{"compound": "B atom migrating along Si(0)–Si(II)–O in Si(001)–SiO₂ interface model A (entry 32, 2.36 Å Si–Si bond, 142° Si–O–Si angle) strained by +2.0%", "method": "PET-MAD (a learned potential)", "defect formation energy relative to the atom in c-Si [eV]": 1.97, "ΔE of the hop [eV]": -0.000122}
{"compound": "oxygen on Al(111)", "method": "r2SCAN (our DFT code, free layers: 2, k points: 12, layers: 4)", "E_ad of O at 1/4 ML coverage [eV]": -4.58, "E_ads(O) from 1/4 to 1/2 ML [eV]": -4.91, "change in work function at a coverage of 1/4 monolayer [eV]": -0.13, "surface-normal vibrational wavenumber of O at 1/4 ML [cm^-1]": 392}
{"compound": "As for Si in plane 5 (site 1, with 3 Ge and 1 Si as neighbours) at a contact of amorphous Ti0.50(Si,Ge)0.50 on Si0.5Ge0.5, sample 13", "method": "a tunnelling model on r2SCAN (VASP, relaxed)", "base-10 logarithm of the contact resistivity in Ω·cm²": -9.52}
{"compound": "Si/amorphous Ti₀.₅₀Si₀.₅₀ interface (sample 17) with As in place of Si at site 4 of layer 2 (neighboring atoms: 3 Ti and 3 Si)", "method": "HSE06 + spin-orbit coupling", "E_seg (bulk → site) [eV]": -0.753, "change in n-type Schottky barrier height [eV]": -0.168}
{"compound": "In-on-Si defect in atomic layer 4 (site 1, next to 4 Si atoms) of the Si/amorphous Ti₀.₅₀Si₀.₅₀ junction, sample 11", "method": "r2SCAN meta-GGA", "volume increase due to the dopant [Å³]": 7.23, "residual energy following removal of the dopant impurity [eV]": 0.00054, "magnitude of the residual volume change after removing the dopant [Å³]": 0.19}
{"compound": "a Σ5(210) grain boundary in Rh with S in hole 1 and Si for its tight atom", "method": "r2SCAN meta-GGA", "average segregation energy per defect [eV]": -1.15, "γ_GB [J/m^2]": -0.812, "grain-boundary free volume [Å]": 1.62}
{"compound": "(10-11) grain boundary in Ru with O in hole 2 and O in hole 3 and O for its roomy atom and O for its tight atom, in a 6-fold cell", "method": "PET-MAD (a learned potential)", "average segregation energy per defect [eV]": -0.775, "γ_GB [J/m^2]": -0.236, "grain-boundary free volume [Å]": 0.487}
{"compound": "(202̄1) grain boundary in ruthenium doped interstitially with sulfur at position 3", "method": "LDA (CP2K, unrelaxed, basis: double-ζ polarised)", "specific resistance AR [fΩ m²]": 0.5473}
{"compound": "insertion reaction of AlF with the H₃Ge-F bond", "method": "CCSD(T) (PySCF, jul-cc-pV(D+d)Z)", "dissociation energy of the complex back to reactants [kJ mol⁻¹]": 26.52, "activation barrier for insertion [kJ mol⁻¹]": 25.19, "reaction energy ΔE [kJ mol⁻¹]": -186.77}
{"compound": "Sb substituting for Si in atomic plane 4 of the interface between amorphous Ti₀.₅₀(Si,Ge)0.50 and Si₀.₅Ge₀.₅ (site 1, coordinated by 1 Ge and 3 Si, sample 2)", "method": "r2SCAN (VASP, relaxed, spin orbit: False)", "E_seg (bulk → site) [eV]": -0.397, "change in n-type Schottky barrier height [eV]": -0.465, "volume increase due to the dopant [Å³]": 11.8}
{"compound": "a Σ17(223) grain boundary in Cu with S in hole 1 and its roomy atom taken out and its tight atom taken out", "method": "PET-MAD (a learned potential)", "average segregation energy per defect [eV]": -0.734, "grain-boundary free volume [Å]": 0.875}
{"compound": "Σ3(112) GB in Rh with a vacancy at its compressed site", "method": "PET-MAD (a learned potential)", "average segregation energy per defect [eV]": -1.05, "γ_GB [J/m^2]": 1.63, "grain-boundary free volume [Å]": 0.383}
{"compound": "(10-15) grain boundary in Ru with C in hole 3 and S for its roomy atom and S for its tight atom", "method": "PET-MAD (a learned potential)", "average segregation energy per defect [eV]": -1.04, "γ_GB [J/m^2]": 0.171, "grain-boundary free volume [Å]": 1.10}
{"compound": "oxygen on Ru(0001) at -2% strain", "method": "r2SCAN (VASP, four layers)", "E_ad of O at 1/4 ML coverage [eV]": -2.89, "change in work function at a coverage of 1/4 monolayer [eV]": 0.18, "surface-normal vibrational wavenumber of O at 1/4 ML [cm^-1]": 517}
{"compound": "a Σ11(113) grain boundary in Ir with H in hole 1 and H in hole 2 and Si for its roomy atom and Si for its tight atom, in a 2-fold cell", "method": "LDA (Quantum ESPRESSO, on a learned potential's structure)", "average segregation energy per defect [eV]": -0.398, "γ_GB [J/m^2]": -0.4}
{"compound": "O/Re(0001) after exposure to 1000 L of O₂ at 450 K", "method": "r2SCAN (VASP)", "differential O adsorption energy at the final coverage [eV]": -3.30, "average oxygen chemisorption energy [eV]": -3.52}